crystal  functional  remark  conduction offset (film less substrate) [eV]
P4/nmm BaZrN2(001) on I4/mmm Bi2O2Te(103)  r2SCAN+rVV10 with HSE06 band edges  -  1.78
Fm-3m PbF2(111) on P63/mmc MoS2(0001)  r2SCAN+rVV10 with HSE06 band edges  this method missed its lab check  2.32
cubic BaS(100)/cubic PbTe(100)  r2SCAN+rVV10 with HSE06 band edges  this method missed its lab check  0.96
4H SiC(10-10) on Pm-3m CsPbF3(100)  r2SCAN+rVV10 with HSE06 band edges  this method missed its lab check  0.82
orthorhombic Bi2O2S(021)/trigonal La2O3(01-11)  r2SCAN+rVV10 with HSE06 band edges  this method missed its lab check  -2.66
tetragonal Nd2O2Te(103)/β-PbF2(110)  r2SCAN+rVV10 with HSE06 band edges  4f levels left out; this method missed its lab check  0.24
cubic HfO2(111)/cubic PbS(100)  r2SCAN+rVV10 with HSE06 band edges  this method missed its lab check  2.33
cubic PbS(100)/wurtz-stannite Cu2CdSiSe4(010)  r2SCAN+rVV10 with HSE06 band edges  this method missed its lab check  0.04
tetragonal Bi2O2Se(112)/tetragonal Sr2ZnN2(110)  r2SCAN+rVV10 with HSE06 band edges  -  -1.24
orthorhombic SnS(100)/cubic CeO2(111)  r2SCAN+rVV10 with HSE06 band edges  this method missed its lab check  0.14
I-42d ZnSiAs2(101) on I-42d AgGaS2(101)  HSE06  this method missed its lab check  0.13
Fm-3m PrN(100) on P4/nmm BiOF(001)  r2SCAN+rVV10 with HSE06 band edges  4f levels left out; this method missed its lab check  -0.37
Fm-3m Rb2SnCl6(111) on Fm-3m PbS(111)  r2SCAN+rVV10 with HSE06 band edges  this method missed its lab check  -0.18
Fm-3m NiO(100) on Fm-3m PbS(100)  r2SCAN+rVV10 with HSE06 band edges  this method missed its lab check  3.37
P-421m BaSe3(101) on P21/c Bi2O3(10-1)  r2SCAN+rVV10 with HSE06 band edges  -  -0.37
orthorhombic TlAgTe(101)/cubic PbSe(100)  r2SCAN+rVV10 with HSE06 band edges  -  0.67
hexagonal Si3N4(10-10)/cubic PbS(100)  r2SCAN+rVV10 with HSE06 band edges  this method missed its lab check  3.11
P-62m CaAgAs(0001) on Immm Sr2PdO3(001)  r2SCAN+rVV10 with HSE06 band edges  this method missed its lab check  0.08
eulytite-type Bi4Ge3O12(110)/rhombohedral LaAlO3(11-20)  r2SCAN+rVV10 with HSE06 band edges  this method missed its lab check  -1.73
trigonal Mg4Ta2O9(0001)/rhombohedral Bi2GeTe4(0001)  r2SCAN+rVV10 with HSE06 band edges  this method missed its lab check  5.01
tetragonal BiOF(001)/tetragonal TmOI(001)  r2SCAN+rVV10 with HSE06 band edges  4f levels left out; this method missed its lab check  -0.68
orthorhombic AlInN2(110) [wurtzite (10-10)]/tetragonal BiOI(001)  r2SCAN+rVV10 with HSE06 band edges  this method missed its lab check  1.83
tetragonal BiOBr(001)/monoclinic Y2MoO6(100)  r2SCAN+rVV10 with HSE06 band edges  this method missed its lab check  -1.83
cubic KZnF3(100)/tetragonal PbClF(001)  r2SCAN+rVV10 with HSE06 band edges  this method missed its lab check  2.72
rhombohedral TlBiS2(01-12)/hexagonal ZnS(10-10)  r2SCAN+rVV10 with HSE06 band edges  this method missed its lab check  -2.11
cubic Si(111)/tetragonal NbO2(101)  r2SCAN+rVV10 with HSE06 band edges  this method missed its lab check  0.17
C2/c Nb2O5(100) on R-3m GeSb2Te4(0001)  r2SCAN+rVV10 with HSE06 band edges  this method missed its lab check  0.12
Fm-3m PbS(111) on R-3m GaGeTe(0001)  r2SCAN+rVV10 with HSE06 band edges  -  0.05
orthorhombic PbBr2(001)/rhombohedral MoS2(0001)  r2SCAN+rVV10 with HSE06 band edges  this method missed its lab check  0.78
R-3m CuAlO2(01-12) on P-3m1 CaMg2Bi2(0001)  r2SCAN+rVV10 with HSE06 band edges  this method missed its lab check  -0.11
R-3m TlBiS2(0001) on P63/mmc MnTe(0001)  r2SCAN+rVV10 with HSE06 band edges  this method missed its lab check  -0.55
cubic Si(110)/α-BiNbO4(010)  r2SCAN+rVV10 with HSE06 band edges  this method missed its lab check  -0.42